{"compound": "low-density amorphous structure of InGaZnO4 at 5.53 grams per cubic centimetre", "system": "O atom (bonded to 2 In and 1 Ga; 3.82 Å from the defect) at an O vacancy holding two H (charge +2; as one H on metal and a hydroxyl; the missing O was bonded to 3 In and 1 Ga; nearest metals Ga at 1.9 Å, In at 2.3 Å, In at 2.4 Å, In at 2.6 Å and In at 3.5 Å)", "method": "DFT-r2SCAN", "remark": "not checked against measurements; a learned potential made the glass; includes a lasting rearrangement of the glass; without the cell's charged background, about 0.2 eV higher per unit of positive charge; with the core hole its sign may differ", "initial-state O 1s binding-energy shift (relative to its element's mean in the defect-free film) [eV]": -0.10, "initial-state O 1s binding-energy shift (relative to the same atom without the defect) [eV]": 0.19}